S5 Sn1 Y5 (C2/m) was studied in r2SCAN+rVV10, where its C44 equals 32.6 GPa, its C55 equals 56.5 GPa, its C66 equals 31.7 GPa, its C15 equals -13.7 GPa, its C25 equals 0.2 GPa and its C35 equals 19.8 GPa.
Within r2SCAN+rVV10, Ca4GeSe5 (I4) is found to have a C16 of -13.5 GPa.